First-principles data

When the (001) surface of Ta2TiO6 (P42/mnm) (4.4 Å film) is calculated with GGA-PBEsol, the conduction band minimum below the vacuum level is 3.45 eV.